{"compound": "ordered Rb0.75K0.25Br", "space_group": "Pm-3m, cubic", "method": "r2SCAN", "density [g/cm³]": 3.17, "energy above competing phases [meV/atom]": 6, "cohesive energy [eV/atom]": 3.03}
{"compound": "spinel zinc cobaltite", "method": "r2SCAN+U", "density [g/cm³]": 6.25, "energy above competing phases [meV/atom]": -47}
{"compound": "intermetallic AcPtAl", "space_group": "P4/nmm, tetragonal", "method": "r2SCAN", "volume [Å³/atom]": 24}
{"compound": "intermetallic Zr2Ti4Ni7", "space_group": "R-3m, rhombohedral", "method": "the learned potential PET-OMATPES, at its own relaxed structure and not DFT's", "volume, as a learned potential alone relaxes it [Å³ per atom]": 13.64, "formation energy, as a learned potential alone relaxes it [eV per atom]": -0.357, "energy above rivals, as a learned potential alone relaxes it [meV per atom]": 71}
{"compound": "PdTeCl", "space_group": "C2/m, monoclinic", "method": "r2SCAN+rVV10", "volume [Å³/atom]": 27}
{"compound": "BaH3BO4", "space_group": "P63, hexagonal", "method": "r2SCAN+rVV10", "shear modulus [GPa]": 22, "Young's modulus [GPa]": 59}
{"compound": "strontium bismuth oxide (SrBi2O6)", "space_group": "P-31m, trigonal", "method": "DD-r2SCANH with spin-orbit coupling", "excess of the least direct gap over the band gap by DD-r2SCANH [eV]": 0.11}
{"compound": "Li3NbS4", "space_group": "P-43m", "method": "r2SCAN", "energy of formation [eV/atom]": -1.3}